SiO2(101) (α-cristobalite, 4.9 single silanols/nm²), band of the O-H stretch of OH bonded to Si (the lower in wavenumber of 2 such; one mode per cell) at the reacting site after the step O-Hf(C5H5)(NMe2)2* → O-HfH(C5H5)(NMe2)* + MeN=CH2 (earlier: HfCp(NMe2)3 binds at O-H and loses NMe2 as HNMe2), computational cell 1.6 nm² in area / GGA-PBEsol (remark: not checked against measurements; the product may have lower forms) / out-of-plane IR intensity per cell: 19 km/mol
WOF3 (P212121, no. 19) / r2SCAN+rVV10//rev-vdW-DF2 (remark: not checked against measurements; open d shells are described poorly without a U) / formation enthalpy (from solid W and O₂ gas and F₂ gas): -2.66 eV/atom
a free-standing (011) film of 5 cation layers cut from polar orthorhombic (Pmn21) HfO2, indexed on a 3.4 × 5.1 × 3.8 Å cell, with 4 H2O taken up on each face per 43 Å² cell, faces named by its polarization as cut / r2SCAN+rVV10 (remark: not checked against measurements; the film left that phase as it relaxed, and what it became depends on the search; some molecules are loosely bound and turn easily; sensitive to the arrangement of H; the k-mesh can miss a band edge) / ionization energy at the positive polar face: 6.30 eV / IE of the P⁻ face: 5.39 eV / depth of the conduction band minimum below the vacuum level of the positive polar face: 1.56 eV / P− surface electron affinity: 0.65 eV / calculated E_gap (counting any surface states): 4.74 eV
dissociation of gaseous AcOH into HOCO and CH3, parent molecule: acetic acid / B2GP-PLYP-D3(BJ)//ωB97X-D3(BJ) (remark: not checked against measurements) / bond cleavage energy at 0 K: 3.96 eV
Cu cluster with 2 atoms on Ag(111), lowest-energy structure lying parallel to the surface / r2SCAN+rVV10 / shortest Cu-Cu bond length in the cluster: 2.42 Å / shortest interatomic distance to Ag in the surface: 2.51 Å / Σq_Bader over the cluster atoms: 0.08 e / sum of the Hirshfeld spin moments of the cluster atoms: 0.0 μB / cluster–support adhesion energy, E_adh (gas-phase cluster fixed in the adsorbed geometry as reference, positive for binding): 3.71 eV
clean Cu(111) surface, reaction Ru(tmm)(CO)3 → Ru(CO)3* + tmm* (Ru(tmm)(CO)3 = tricarbonyl(trimethylenemethane)ruthenium) at a full inhibitor layer of aniline (bound by aniline → C6H6N* + ½ H2; 5.4 per nm²), cell footprint 1.48 nm², gas pressure set to 10 Pa / transition-state theory on rev-vdW-DF2//r2SCAN+rVV10 (remark: not checked against measurements; a structure isn't fully relaxed; a surface atom is drawn up, over an unknown barrier; from a constrained structure, not a true saddle; its electronic state is in doubt; with estimated vibrations) / Arrhenius activation energy at 250 °C, relative to the adsorbed state: 3.36 eV / log10(k/s⁻¹) from the adsorbed state at 250 °C: -19.1 / log10 of the reaction probability per surface collision at 250 °C: -34.8
hydrogenated amorphous silicon carbonitride (SiCN:H) with 39% H (modelled as Si36N22C28H54), one NH3 molecule, at one cell's bottleneck, in a ring of 13 Si, 10 C and 3 N atoms, centred 1.84 Å from the nearest atom of the undisturbed glass, closest contact H to H 2.01 Å, at the transition state / r2SCAN+rVV10 (remark: the glass is a bond-switching model) / rigid-host harmonic ω_max of the guest: 3580 cm⁻¹ / 2nd highest harmonic vibrational wavenumber of the guest in the rigid glass: 3550 cm⁻¹ / harmonic vibrational frequency of the guest's 3rd highest mode with the glass atoms frozen: 3440 cm⁻¹ / guest harm. vib. freq. (4th highest, glass fixed): 1650 cm⁻¹ / guest harm. vib. freq. (5th highest, glass fixed): 1640 cm⁻¹ / guest harm. vib. freq. (6th highest, glass fixed): 1120 cm⁻¹
H2S/Al(111), clean surface, adsorbed as the whole molecule, 0.91 per square nanometre / vdW-DF2 (remark: the same calculation in r2SCAN+rVV10 missed its lab check) / electronic adsorption energy ΔE_ads, exothermic negative: -0.20 eV
wurtzite GaN (P63mc), vacancy of Ga next to interstitial F, charge -1, spin 1/2, about C1 symmetry, nucleus: F with 1 N at 1.44 Å, part of the defect, 2.51 Å from the atom with the most spin / PBEsol on HSE06 geometries (remark: in a test radical the isotropic part was over 25% off the all-electron value) / a_iso(¹⁹F): -59.7 MHz / anisotropic hf coupling A_aniso of ¹⁹F (A∥ = A_iso + 2A_aniso): 61.7 MHz
reaction PCl2Br(g) → PCl2(g) + Br(g) / r2SCAN-D4//ωB97X-D3(BJ) (remark: not checked against measurements) / bond cleavage energy at 0 K: 2.62 eV
Hf0.5Zr0.5O2:(Ta,N) in the polar Pca2₁ phase, 6.25% cation-site Ta and 3.12% anion-site N, fully relaxed, one Hf15Zr15Ta2O62N2 SQS, lowest unconstrained polarization switching pathway found for 32 f.u. / HSE06 on r2SCAN+rVV10 geometries / calculated E_gap (at the transition state): 5.17 eV
4H-carborundum, F atom occupying a C lattice site adjacent to the Si vacancy, 4H polytype, charge -2, spin 1/2, on the hexagonal site of Si and the quasi-cubic site of C, about C1 symmetry, nucleus: Si with 4 C at 1.84 to 1.89 Å, 1.84 Å from the atom with the most spin / PBEsol on HSE06 geometries (remark: the isotropic part lacks core polarization) / ²⁹Si a_iso: 21.4 MHz / b(²⁹Si) (A∥ = a + 2b): 0.41 MHz
amorphous ternary oxide containing indium and gallium in a mole ratio of 1 to 5, hydroxyl's O at interstitial H (charge +1) / LAK ΔSCF on r2SCAN geometries (remark: a learned potential made the glass; some sites include a lasting rearrangement of the glass) / 1-sigma scatter of the oxygen 1s core-electron binding energy shift (ΔCEBE) across 8 sites: 0.23 eV
clean anatase TiO2 (101) slab, etch step *TiCl + HCl(g) → *TiCl-Cl + H (on 1 O) (HCl splitting its H-Cl bond; once the site has reacted with 1 HCl), periodic surface cell, 1.16 nm² in area / rev-vdW-DF2//r2SCAN+rVV10 (remark: not checked against measurements; a higher saddle may lie on the way; other bonds change too; the product isn't quite the equation's; the saddle covers only a later part of the step; the saddle covers only part of the step) / backward reaction barrier: 0.44 eV
amorphous InGaZnO4 bearing 6.9 OH groups per square nanometer, surface Zn atom (bonded to 4 O; 2.6 Å below the adsorbate-free surface's top heavy atom) beside the adsorbed product of the step O-H* + O-HfCl3* → (O)2HfCl2* + HCl (earlier: HfCl4 binds at O-H and loses Cl as HCl), θ = 0.86 nm⁻² / r2SCAN ΔSCF on r2SCAN+rVV10 geometries (remark: its lab check passed, but had no case like this; one small patch, and a learned potential made the glass; the surface is metastable, as it has a lower form; its calibration, in a metal, may not carry over; the product may have lower forms) / Zn 2p3/2 core-level binding energy (CLBE, from the surface's pre-adsorption vacuum level, aligned to one measured peak): 1026.04 eV
reaction SiF3-OSi(OH)3 + HF + HCl (aq, Si-O cleavage, SiO2 cluster model), 1 M pre-complexed etchant, +3 explicit H2O, associative route / ωB97M-V/C-PCM//B3LYP-D4 (remark: this method missed its lab check; the change with temperature is unreliable) / log10 of the per-bond transition state theory rate in s⁻¹ at 80 °C with 1 M preformed etchant complex: 5.0
the reaction cyclo[CCHCH2CH(O)CHCH]* → cyclo[CCHCHCH(O)CHCH]* + H* on Ru(10-15) / rev-vdW-DF2 (remark: not checked against measurements) / reaction energy E_rxn, non-interacting separate adsorbates: -0.59 eV
gaseous RuCl2(NH2)⁻, triplet, anion of: amidodichlororuthenium / PBE0-D3(BJ)//ωB97X-D3(BJ) (remark: the singlet is spin-contaminated, so the true gap is probably about twice this) / singlet–triplet electronic energy gap (E_S − E_T): 0.34 eV
Al(EtCp)I2 adsorbed on Al/Co-terminated CoAl(110) / r2SCAN+rVV10//rev-vdW-DF2 (remark: the same calculation in rev-vdW-DF2 missed its lab check; a bond is so stretched that an adsorbate may be little more than its pieces; some starts fell apart, so it may be short-lived; the slab's lower magnetic state isn't used) / adsorbate binding energy (negative = attractive): -4.62 eV / energy of formation from Al(s), CH4(g), HI(g) and H2(g): 1.05 eV
amorphous In-Ga oxide (In:Ga = 1:1), O atom (bonded to 2 In and 1 Ga; 3.46 Å from the defect) at interstitial H (charge -1; as H on metal; nearest metals In at 1.7 Å, In at 2.0 Å, Ga at 3.2 Å, Ga at 3.5 Å and In at 3.5 Å) / r2SCAN meta-GGA (remark: such values missed their lab check; a learned potential made the glass; usually not the lowest form at this charge; includes a lasting rearrangement of the glass) / ¹⁷O NMR quadrupolar coupling parameter C_Q: 5.14 MHz / EFG asymmetry parameter η: 0.53
scandium-doped Hf0.5Zr0.5O2 in the polar Pca2_1 phase, Sc on 12.5% of cation sites with compensating V_O on 3.12% of O sites, fully relaxed, single Hf14Zr14Sc4O62 SQS / GGA-PBEsol (remark: not checked against measurements) / Hill-averaged bulk modulus: 200 GPa / Hill-averaged shear modulus: 83 GPa
(La, Ta) co-doped monoclinic Hf0.5Zr0.5O2 (P21/c) with 12.5% La and 12.5% Ta on the cation sites, fully relaxed, single Hf12Zr12La4Ta4O64 SQS / r2SCAN+rVV10 / beta angle of the monoclinic unit cell: 98.4 deg / volume per cation: 35.52 Å3
gas-phase reaction TeH(nPr) → TeH2 + propene / PBE0-D3(BJ) (remark: not checked against measurements) / ΔH^‡(298 K), single step: 207.4 kJ/mol / activation entropy ΔS‡ at T = 298 K and p = 1 bar for a single step: 27 J/(mol K)
a 6-atom Cu cluster on Si(100)-(2×1), with one H on each dimer atom, lowest form found, unreacted with the surface / HSE06+D3(BJ)//r2SCAN+rVV10 (remark: the same calculation in r2SCAN+rVV10 missed its lab check; rests on an intact structure that is metastable against reacting with the surface) / E_b/n relative to isolated gas-phase atoms (positive = bound): 2.42 eV / fragmentation energy into adsorbed clusters of 4 and 2 atoms: 1.05 eV
c-Si (Fd-3m) at a substitutional Ge doping level of 7.7×10²⁰ cm⁻³ (atomic fraction 1.56%), periodically repeated neutral dopants, lattice constants fixed at the undoped r2SCAN values, no SOC / r2SCAN meta-GGA (remark: not checked against measurements) / calculated forbidden energy gap of the dopant-free host: 0.779 eV / calculated doped-supercell band gap (filled to empty bands, sampled k-points): 0.773 eV
GaP (P63mc), inclusion of four cubically stacked layers on (0001), both faces together, repeated every 57 Å / r2SCAN meta-GGA (remark: not checked against measurements; a shift away from the gap comes only from the repetition) / calculated bandgap narrowing: -0.022 eV / ΔE_v relative to the perfect crystal: -0.010 eV / ΔE_c relative to the perfect crystal (positive = higher in energy): 0.012 eV
shorted metal-ferroelectric-metal structure of Pca2_1 Hf0.5Zr0.5O2(001) with W(110) as top and bottom electrodes, t = 8 cation layers, cation-ordered, W (bcc) strained to lattice-match the film, abrupt monodomain model, P = 0 for cubic fluorite, 1/2 excess N per outermost cation site at the upper interface / PBEsol with a finer k-mesh on r2SCAN+rVV10 geometries (remark: not checked against measurements) / energy difference between the two polarisation directions (upward minus downward): 0.00 J/m2
Ta-doped Mo(100) (one substitutional Ta in the topmost layer) / RPBE on rescaled rev-vdW-DF2 geometries (remark: the same calculation in rev-vdW-DF2 missed its lab check on pure metals) / Ta-for-Mo substitution energy vs. solid tantalum and molybdenum: -0.29 eV / segregation energy ΔE_seg referenced to a like site 4.6 Å beneath the surface (negative values favour this site): 0.03 eV
reaction Rh(acac)3(g) + AlI3(g) + 12 H2(g) → RhAl(s) + 15/2 C2H4(g) + 6 H2O(g) + 3 HI(g), acac: acetylacetonate / rev-vdW-DF2 (remark: this method missed its lab check, putting depositions too far uphill) / reaction energy (electronic): 1.52 eV / reaction Gibbs energy at 200 °C with all gaseous species at partial pressures of 1 bar: -0.69 eV / reaction Gibbs energy at 300 °C with all gaseous species at partial pressures of 1 bar: -1.39 eV / reaction Gibbs energy at 400 °C with all gaseous species at partial pressures of 1 bar: -2.04 eV
the aqueous oxidation of the Si-Si bond of Si(SiH3)(OH)2-SiH3 (a cluster model of silicon) by peracetic acid, 3 further explicit waters, etchant at 1 mol/L, multistep oxidation / ωB97M-V/SMD//B3LYP-D4 (remark: this method missed its lab check) / E_el(reactant complex) − E_el(separated reactants): -46.8 kJ/mol / electronic energy of the first transition structure (Si–O formation accompanied by 3 H transfers) measured from the reactants at infinite separation: 20.2 kJ/mol / electronic energy of the intermediate adduct with respect to the isolated reactants: -22.2 kJ/mol / electronic energy of the second transition state relative to the separated reactants (2 Si-O bonds form, Si-Si breaks and O-O breaks): 19.7 kJ/mol / ΔE_elec of the product complex vs. separated reactants: -600.1 kJ/mol
non-crystalline HfO2 confined between the (001) faces of two Ti3AlC electrodes, O atom (bonded to 1 Al at 1.87 Å and 2 Hf at 2.10 to 2.11 Å; bonded to the added Al; 2.0 Å into the amorphous HfO2 from the electrode's outer plane) at Al on Ti's site (in the electrode's outer plane) in a stack / r2SCAN meta-GGA (remark: one small model of the interface; the stack's own moments are left out) / ground-state Bader charge of O: -1.53 e / increase in electron population on the core-hole atom from states within about 1 eV of the Fermi energy: 0.00
gas-phase dissociative ionization e⁻ + SnH(OMe) → Sn(OMe) + H⁺ + 2 e⁻ / PBE0-D3(BJ)//ωB97X-D3(BJ) (remark: not checked against measurements) / 0 K thermochemical limit for the reaction: 16.21 eV